DFT results

According to r2SCAN+D3(BJ), Zr2HfS2Se4 (P3m1) has a bulk modulus of 36 GPa. According to DFT-LDA, AuCoS2 (R-3m) has a bulk modulus of 137 GPa. At the SevenNet-l3i5+D3(BJ) (machine-learned potential) level, Zn4SnGeO8 (C2/m) shows a bulk modulus of 155 GPa. At the SevenNet-0 (machine-learned potential) level, RhLuLiSb (F-43m) shows a bulk modulus of 114 GPa. According to SevenNet-l3i5 (machine-learned potential), UCs2O4 (Cmmm) has a bulk modulus of 28 GPa. According to MACE-MPA-0 (machine-learned potential), RuYbO3 (Pnma) has a bulk modulus of 196 GPa. At the DFT (PBEsol) level, Hf4RuAg3 (P4/mmm) shows a bulk modulus of 143 GPa. At the DFT (PBEsol) level, Al2Ni (Fm-3m) shows a bulk modulus of 121 GPa. At the DFT (PBEsol) level, TiTaNbCo (F-43m) (on the lattice of TiTaMoCo) shows a bulk modulus of 214 GPa. At the DFT (r2SCAN) level, SnAgPd2 (P4/mmm) (remark: doubtful: it relaxed to a cell whose proportions differ from the given one's by over 8%) shows a bulk modulus of 137 GPa. At the SevenNet-l3i5 (machine-learned potential) level, NiRuVHf (P4mm) shows a bulk modulus of 189 GPa. In the lab, Ar (Fm-3m) shows a bulk modulus of 2.7 GPa (fcc, low temperature). According to rev-vdW-DF2, fcc Ar has a bulk modulus of 4 GPa. At the DFT (r2SCAN) level, FeNi3 (I4/mmm) shows a bulk modulus of 209 GPa. According to DFT (r2SCAN), SnV (P213) (with the lattice vectors of VGe) has a bulk modulus of 321 GPa. According to MACE-MPA-0 (machine-learned potential), Rh2SrO6 (P-31m) has a bulk modulus of 81 GPa. At the PET-OMat-S (machine-learned potential) level, TiMnF6 (Fm-3m) shows a bulk modulus of 71 GPa. Measurements on CeO2 (Fm-3m) find a bulk modulus of 220 GPa (fluorite). At the DFT (PBEsol) level, ceria (CeO2) (Fm-3m) shows a bulk modulus of 193 GPa. According to PET-OMat-S (machine-learned potential), Al5CuPtAg (P4mm) has a bulk modulus of 101 GPa. According to MACE-MPA-0 (machine-learned potential), LuKTe2 (P63/mmc) has a bulk modulus of 26 GPa. At the MACE-MPA-0 (machine-learned potential) level, Ga2In (I4/mmm) (remark: doubtful: it relaxed to a cell whose proportions differ from the given one's by over 8%) shows a bulk modulus of 45 GPa. According to DFT (PBEsol), CaAs4 (P21/c) has a bulk modulus of 41 GPa. When NbLiO3 (R3c) is measured, the bulk modulus is 112 GPa. According to SevenNet-l3i5 (machine-learned potential), paraelectric NbLiO3 has a bulk modulus of 142 GPa. At the rVV10 level, C10H6Br6N2O2 (P-1) shows a bulk modulus of 12 GPa. According to DFT (r2SCAN), SnGa2Rh2 (P-3m1) has a bulk modulus of 142 GPa.